tantalum titanium carbide (Ta5Ti3C4) (No. 8) / DFT-r2SCAN (remark: doubtful: the cell and its end members may not have kept one structure) / ΔE_mix vs. P-3m1 Ti2C and P-3m1 Ta2C 2.055 meV per atom